Cr₂CoIr [Pmm2, orthorhombic] was studied in r²SCAN, where its average volume per atom equals 13 Å3/atom.

Gd₃Si₆N₁₁ [P4bm, tetragonal] was studied in r²SCAN, where its ΔHf equals -1.5 eV per atom.

Within r²SCAN, Y₃Ni₄In₄ [Immm, orthorhombic] is found to have an optical reflectivity R at 450 nm of 58 %, an optical reflectivity R at 550 nm of 54 %, an optical reflectivity R at 633 nm of 54 % and an optical reflectivity R at 650 nm of 55 %.

Within r²SCAN, CaAu₂ZnGa [I4̄m2, tetragonal] is found to have a computed bandgap energy of 0.0 eV.

NaGdO₂ [I4₁/amd, tetragonal] was studied in r²SCAN, where its mean local plus induced spin moment per Gd atom equals 7 Bohr magnetons.

Within r²SCAN, Sc6Cu5Zn [Cmmm] is found to have an average volume per atom of 17 Å3/atom.

Ba₂MgPd₂ [C2/m, monoclinic] was studied in r²SCAN, where its imaginary part of the interband dielectric function at 0.5 eV equals 53, its imaginary part of the interband dielectric function at 0.75 eV equals 38, its imaginary part of the interband dielectric function at 1 eV equals 23, its imaginary part of the interband dielectric function at 1.25 eV equals 21, its imaginary part of the interband dielectric function at 1.5 eV equals 15 and its imaginary part of the interband dielectric function at 2 eV equals 12.

C₁₂H₆Cl₂N₄O₅ [P1̄, triclinic] was studied in r2SCAN+rVV10, where its computed bandgap energy equals 2.2 eV.

NASICON-type NaHf₂(AsO₄)₃ was studied in r²SCAN, where its computed direct band gap equals 4.97 eV and its computed electronic band gap Eg with SOC included equals 4.97 eV.

Within r²SCAN, ScZrSeS [R3m, rhombohedral] is found to have a ΔHf of -1.8 eV per atom.

Bi₂MgFeO₆ [R3, rhombohedral] was studied in r2SCAN+U shifted to the HSE06 gap, where its zero-frequency electronic refractive index equals 2.63, its clamped-ion dielectric permittivity ε(∞) equals 6.92, its real part of the complex refractive index at 589 nm equals 2.53, its Δn (long-wavelength limit) equals 0.243, its double refraction for 589 nm light equals 0.360 and its E_onset (direct absorption, α = 1/μm) equals 1.21 eV.

TiRhGe [Pnma, orthorhombic] was studied in r²SCAN, where its average volume per atom equals 15 Å3/atom.

Within r2SCAN+rVV10, Ba₃CuAg [C2/m, monoclinic] is found to have a Ba 5p orbital occupancy per atom of 6.0, an occupied Ba 5p band centre relative to EF of -14.42 eV, a Cu 3d orbital occupancy per atom of 9.9, an occupied Cu 3d band centre relative to EF of -3.03 eV, an Ag 4d orbital occupancy per atom of 9.9 and an occupied Ag 4d band centre relative to EF of -4.92 eV.

Within r²SCAN, AlTaO4 [I41/a] is found to have a computed bandgap energy of 4.1 eV.

Sr₂MnCrN₄ [Pmmn, orthorhombic] was studied in r²SCAN, where its first-order pressure coefficient of the electronic gap equals -12.5 meV/GPa, its computed slope of Eg versus the natural logarithm of volume equals 1.32 eV, its computed hydrostatic deformation potential of the lowest direct gap (dE/d ln V) equals 1.38 eV, its volume dependence of the magnetic moment, ∂ln m/∂ln V equals 0.32 and its inverse volume compressibility equals 105 GPa.

TaRuAs [P6̄m2, hexagonal] was studied in r²SCAN, where its imaginary part of the interband dielectric function at 3 eV equals 30 and its imaginary part of the interband dielectric function at 5 eV equals 13.

MgRuIn₄ [I4/mcm, tetragonal] was studied in r²SCAN, where its DOS at EF equals 0.58 per eV per atom.

Hf₃PdZn₂ [P4mm, tetragonal] was studied in r²SCAN, where its modulus of rigidity (G) equals 59.7 GPa, its Young modulus equals 155 GPa, its transverse contraction ratio equals 0.30, its density equals 11.9 g/cc, its inverse volume compressibility equals 132 GPa and its A^U equals 1.1.

Within r²SCAN, Y₂AuZn₃ [Fmmm, orthorhombic] is found to have an imaginary part of the interband dielectric function at 3 eV of 5.5 and an imaginary part of the interband dielectric function at 5 eV of 7.9.

Within r2SCAN+rVV10, C₂H₇O₂N₃ [P1̄, triclinic] is found to have a bulk-to-shear modulus ratio of 2.22, a speed of longitudinal sound waves of 5.04 km s⁻¹, a transverse speed of sound of 2.67 km s⁻¹, an average sound velocity of 2.98 km s⁻¹, a θ_Debye of 453 K and a minimum phonon thermal conductivity of 1.5 W/mK.

Within r2SCAN+rVV10, Sn2SBrCl [P2/c] is found to have a computed bandgap energy of 1.1 eV.

Within r²SCAN, Y₃CuAg [Cmcm, orthorhombic] is found to have a largest local spin moment inside an integration sphere of 0.22 Bohr magnetons.

V4MoSe10 [R3m] was studied in r2SCAN+rVV10, where its computed direct band gap equals 0.39 eV.

Within r²SCAN, LaPd₃Sn₂ [C2/m, monoclinic] is found to have an average Bader charge of La of 1.58 e, an average Bader charge of Pd of -0.65 e and an average Bader charge of Sn of 0.19 e.